Simulation summary

Task: estimate the r²SCAN+rVV10 result for atomic chlorine adsorbed on the clean (111) facet of Pd (θ = 0.95 nm⁻²).
Answer: adsorbate charge state from Bader charge analysis (net charge, electron gain negative) -0.40 e, Δφ upon adsorption 0.06 eV and size of the Hirshfeld-partitioned spin moment on the adsorbed species 0.00 μB

Task: estimate the B2GP-PLYP-D3(BJ)//ωB97X-D3(BJ) result for the gas-phase dissociative electron attachment e⁻ + HfCl4(SMe2) → HfCl4⁻ + Me2S (remark: not checked against measurements).
Answer: thermodynamic energy threshold E_thr at 0 K -0.18 eV